Within r2SCAN+rVV10, the reaction HCl(g) → Cl* + H* (dissociative adsorption) at two atoms of one trimer (bare As and bare As) on clean (111)B surface of InAs with 2×2 reconstruction (1.92 nm² simulation cell) is found to have a Cl-As distance in the product between the atoms that were meant to bond of 2.79 Å and a r(H-As), bond formed, in the product geometry of 1.50 Å.